Calculated properties

Task: estimate the revTPSS result for ScTiN (space group P4/nmm).
Answer: atomic volume 14 Å^3/atom